Formula, Space group, Case, Functional, Remark, Result
Sc3AlO, "P63/mmc, no. 194", -, MACE-MPA-0 (machine-learned potential), -, E_form -1.5 eV atom⁻¹
molybdenum diarsenide, "P-6m2, no. 187", -, DFT (r2SCAN), -, E_form -0.2 eV atom⁻¹
ordered Ga0.2In0.8P0.4As0.6, "Imm2, no. 44", -, DFT (r2SCAN), -, hole conductivity effective mass (directional harmonic mean) 0.092 m₀
ordered Zr0.5Ti0.5S3, "Pm, no. 6", -, DFT (LDA), -, calculated minimum direct band gap 0.524 eV
MgZn2Se3, "P63mc, no. 186", -, DFT-PBEsol, -, conduction-band effective mass 0.12 m₀
ZrTaNb2N4, "P3m1, no. 156", -, rVV10, -, V/N 11 A^3/atom
CaSnZnSb2, Cmc21, -, PET-MAD-S 1.6 (machine-learned potential), doubtful: it relaxed to a cell whose proportions differ from the given one's by over 8%; without LO-TO splitting, ω_max(Γ) 162 cm-1
AlB4N5, "I-4m2, no. 119", -, DFT-PBEsol, -, C33 682.2 GPa; C44 280.5 GPa; νH 0.183; empirical Vickers hardness estimate 40.59 GPa; vL (polycrystal) 14.11 km s⁻¹; aggregate shear-wave velocity VS 8.786 km s⁻¹
ZrIn2Al, "I-4m2, no. 119", -, DFT (r2SCAN), -, average DOS within approximately ±0.2 eV of the Fermi level 0.336 states/eV per atom; ⟨vF⟩ 6.565 10⁵ m/s
calcium pyrovanadate, "C2/m, no. 12", -, DFT (r2SCAN), without LO-TO splitting, ω_max(Γ) 935 cm-1
BaMgO2, "P3121, no. 152", -, hybrid DFT (HSE06), -, calculated minimum direct band gap 4.895 eV
ordered Cd0.25Zn0.75O, "R-3m, no. 166", -, DFT-PBEsol, -, compression modulus 175 GPa
K2CuCl, Cmcm, on the lattice of K2CuBr, DFT (r2SCAN), "doubtful: a control may not isolate what it is meant to, or may not be quite as described", mean NN distance 2.979 angstrom; avg. NN distance at the Cl site (6 neighbors) 3.255 angstrom
Ti2Zr3S4Se6, P3m1, -, DFT (LDA), doubtful: it includes the strain energy of another functional's geometry, E_form -1.3 eV atom⁻¹
InBPAs, Pmm2, -, DFT-PBEsol, -, average DOS within approximately ±0.2 eV of the Fermi level 0.235 states/eV per atom
ordered In0.75Al0.25As0.75P0.25, "Pmm2, no. 25", -, HISS, -, V/N 26 A^3/atom